Ag2CoAl3 in #123; PBEsol+SOC; net magnetic moment μ: 0.11 μB per atom
AsCl3 in #148; HSE06+D3; calculated E_g: 5.10 eV